Simulation summary

| Crystal | Case | Functional | Remark | Result |
|---|---|---|---|---|
| Mo(CO)₆ on H-precovered Mo(321) (10.8 H/nm²) | in-plane cell area 1.67 nm² | optB88-vdW//rev-vdW-DF2 | the same calculation in rev-vdW-DF2 missed its lab check on clean surfaces; it may split as it lands | adsorption energy (negative if bound) -3.09 eV |
| CH₂F₂(ads) on Rh(100) | - | optB88-vdW//rev-vdW-DF2 | the same calculation in rev-vdW-DF2 missed its lab check | adsorption energy (negative if bound) -0.29 eV; formation energy (against HF(g), CH4(g) and H2(g)) 1.36 eV |
| CH₃ on O-precovered Ru(101̄5) (8.9 O/nm²) | in-plane cell area 1.35 nm² | optB88-vdW//rev-vdW-DF2 | the same calculation in rev-vdW-DF2 missed its lab check on clean surfaces; the layer rearranges into a higher form than its reference, and a lower one may exist; the search may have missed a lower arrangement of the layer | adsorption energy (negative if bound) -1.97 eV; change in adsorption energy from the clean surface (positive if weaker) 0.58 eV |
| 1,5-cyclooctadiene on the Ir(100) surface | cod: 1,5-cyclooctadiene | r²SCAN+rVV10//rev-vdW-DF2 | the same calculation in rev-vdW-DF2 missed its lab check | adsorption energy (negative if bound) -3.30 eV; formation energy (against CH4(g) and H2(g)) 5.91 eV |
| RuCp2 adsorbed on GaN(0001), with H on three in four of the top Ga atoms | molecular adsorbate, areal density 0.95 nm⁻² | HSE06-D3//r²SCAN+rVV10 | not checked against measurements; the slab has an unscreened polarization field; a bond of the surface opens | adsorption energy (negative if bound) -0.99 eV |
| pyrrole adsorbed on bare monoclinic HfO2(-111) | molecular adsorbate, areal density 0.76 nm⁻² | r²SCAN+rVV10 | - | adsorption energy (negative if bound) -1.34 eV |
| pyridine adsorbed on 4H-SiC(000-1), with one H on each top C atom | molecular adsorbate, areal density 1.02 nm⁻² | r²SCAN+rVV10 | not checked against measurements | adsorption energy (negative if bound) -0.40 eV |
| Al(CH3CH(CH2)CH3)3 adsorbed on Al/Ni-terminated NiAl(110) precovered with 1.2 iPr-dad per nm² | 1.64 nm² cell, iPr-dad: 1,4-diisopropyl-1,4-diazabutadiene | r²SCAN+rVV10//rev-vdW-DF2 | the same calculation in rev-vdW-DF2 missed its lab check on clean surfaces | adsorption energy (negative if bound) -1.00 eV |